Simulation summary

reduced-density amorphous InGaZnO₄ (ρ = 5.53 g cm⁻³), O atom (neighbours Ga at 1.86 Å (which has 4 O), Zn at 1.96 Å (4 O), Zn at 2.00 Å (4 O), Zn at 2.24 Å (4 O); 2.81 Å from the defect) at interstitial H (charge -1; as H on metal; nearest metals Zn at 1.6 Å, Ga at 2.0 Å, Zn at 3.0 Å, Zn at 3.1 Å and In at 3.2 Å) by r2SCAN meta-GGA (remark: not checked against measurements; a learned potential made the glass; usually not the lowest form at this charge; without the cell's charged background, about 0.2 eV higher per unit of positive charge; with the core hole its sign may differ) → O 1s binding energy shift in the initial-state approximation, relative to the O mean in the pristine film 0.26 eV, initial-state chemical shift of the O 1s XPS binding energy from the same atom's defect-free value -0.54 eV